DFT results

## cubic nickel (Fm3̄m, No. 225)
r2SCAN on rescaled PBEsol geometries results
remark: not checked against measurements
bulk ballistic G/A along [001] (T = 300 K): 1.68 ×10¹⁵ S/m²

## HfSi2 (Cmcm)
r2SCAN results
remark: not checked against measurements
bulk ballistic G/A along [001] (T = 300 K): 0.417 ×10¹⁵ S/m²